Calculated properties

compound & symmetry & system & theory & remark & result \\
\hline
Ag4GeSb3Te8 & R-3m & P substituting for Te (next to 3 Ag and 3 Sb), 1 in 16 & r²SCAN & - & substitutional energy 0.7 eV \\
WTiO$_{4}$ (tungsten titanium oxide) & I4$_{1}$md, no. 109 & - & HSE & doubtful: it includes the strain energy of another functional's geometry & ΔE$_{f}$ -2.4 eV atom⁻¹ \\
MgCu4Sn & F-43m & Zn substituting for Sn, 1 in 4 & LDA & doubtful: it includes the strain energy of another functional's geometry & substitutional energy 0.4 eV \\
HfZrO (hafnium zirconium oxide) & P3m1, no. 156 & neutral Zr-on-Hf antisite defect, periodic cell with 27 atoms & vdW-DF-cx & - & average DOS within approximately ±0.4 eV of the Fermi level 0.314 states/eV per atom \\
NaLi$_{3}$H$_{4}$Se$_{4}$ & P2, no. 3 & - & r²SCAN & - & volume per atom 20 Å³/atom \\
BaRh2In & R-3m & (10-10) surface, 6.7 Å film & r2SCAN+SOC & doubtful: it includes the strain energy of another functional's geometry & surface formation energy 1.2 J m⁻² \\
Al$_{2}$SiSe(110) surface & I-42d, no. 122 & 6.0 Å thick & r²SCAN & - & WF 5.1 eV \\
Ti3Sn & Pm-3m & - & HSE & - & average DOS within approximately ±0.4 eV of the Fermi level 0.897 states/eV per atom \\
NaScIn$_{2}$Cl$_{6}$ (sodium scandium indium chloride) & R3, no. 146 & Te substituting for Cl (next to 1 Na and 1 Sc), substitution level 1/18 & LDA & - & computed largest spacing between adjacent energy levels near the Fermi level 1.412 eV; computed gap between the highest occupied and lowest unoccupied levels 0.000 eV \\
Ca2GaAl2 & C2/m & (010) surface, 4.5 Å film & HSE & - & average DOS within approximately ±0.2 eV of the Fermi level 0.416 states/eV per atom \\
L12 MnPt$_{3}$ & - & Sb substituting for Pt, substitution level 1/24 & HSE12 & doubtful & cell spin magnetic moment 41.38 μ_B \\
La8Bi4SbTe3 & R-3m & neutral Te vacancy, 32-atom cell, from the pure elements & GGA-PBEsol & - & E$_{f}$ 4.2 eV \\